r2SCAN molecular dynamics predicts that the recoil ejection of O from the surface of α-cristobalite SiO2(101) with 4.9 Si-H per nm² (kick along the outward normal to the O atom, which has 2 O-Si bonds to the surface and lies 1.34 Å below the highest atom, 1.63 nm² cell at 0 K, one trajectory after a recoil of 12.53 eV) has a kinetic energy of the O along the normal (at 74.47 fs) of 0.34 eV and a kinetic energy of the O along the normal (at 101.75 fs) of 0.26 eV.
binary-encounter-Bethe (BEB) theory on Hartree-Fock orbitals with an ωB97M-V threshold gives gaseous Al(vinyl)Cl2 (name: dichloro(vinyl)aluminium) (remark: not checked against measurements) a total electron-impact ionization cross section at 12 eV of 0.166 Å², a total electron-impact ionization cross section at 15 eV of 1.58 Å², a total electron-impact ionization cross section at 20 eV of 4.79 Å², a total electron-impact ionization cross section at 30 eV of 9.15 Å², a total electron-impact ionization cross section at 50 eV of 12.6 Å² and a total electron-impact ionization cross section at 70 eV of 13.2 Å².
HSE06 gives Tc on Ga's site in zinc-blende GaP [F-43m] (net spin 1 μB at charge +1 and 0 μB at charge 0) a mass-weighted displacement ΔQ between the charge states (+1/0) of 1.00 amu^½ Å and a largest displacement of an atom between the charge states (+1/0) of 0.03 Å.
harmonic transition-state theory on r2SCAN+rVV10//rev-vdW-DF2 predicts that the reaction SiBr2Cl* → SiBrCl* + Br* on Si-terminated ZrSi2(021) (axes c < a < b) (remark: the same calculation in rev-vdW-DF2 missed its lab check on barriers) has a log10 of the forward rate constant in s⁻¹ (200 °C) of 9.6, a log10 of the forward rate constant in s⁻¹ (300 °C) of 10.1, a log10 of the forward rate constant in s⁻¹ (400 °C) of 10.4 and a log10 of the backward rate constant in s⁻¹ (300 °C, per site at unit coverages) of 2.3.
r2SCAN predicts that Y,Nb co-doped antipolar orthorhombic Pbca ZrO2 with 6.25% Y and 6.25% Nb on the cation sites (clamped to the polar phase's (001) plane at 0% biaxial strain, in its own lowest orientation, one quasi-random Zr28Y2Nb2O64 cell) (remark: not checked against measurements) has a shortest edge of the pseudocubic cell of 5.053 Å, a middle edge of the pseudocubic cell of 5.080 Å and a longest edge of the pseudocubic cell of 5.293 Å.
harmonic transition-state theory on rev-vdW-DF2 predicts that the reaction Me-amd* + HI* → HMe-amd* + I* on Ir(111) (HMe-amd: N,N'-dimethylacetamidine, Me-amd: N,N'-dimethylacetamidinate) (remark: this method missed its lab check on barriers) has a log10 of the forward rate constant in s⁻¹ (200 °C, per site at unit coverages) of 9.4, a log10 of the forward rate constant in s⁻¹ (300 °C, per site at unit coverages) of 9.8, a log10 of the forward rate constant in s⁻¹ (400 °C, per site at unit coverages) of 10.0 and a log10 of the backward rate constant in s⁻¹ (300 °C, per site at unit coverages) of -1.0.
r2SCAN + Boltzmann transport with a constant mean free path predicts that LiGe [I41/a] (r2SCAN structure) (remark: this method missed its lab check; its Fermi surface is small, so slight doping could change this greatly; the bands' parts of the mean Hall coefficient nearly cancel, so unequal scattering could change even its sign) has an apparent carrier density from the size of the mean Hall coefficient at 295 K of 0.128 ×10²² cm⁻³ and a Hall mobility at 295 K per nm of mean free path of 3.03 cm²/(V s).
rev-vdW-DF2 predicts that cyclo[C(CHCH)CCCHCH] adsorbed on Ru(10-15) (remark: this method missed its lab check) has a formation energy (against CH4(g) and H2(g)) of 6.16 eV.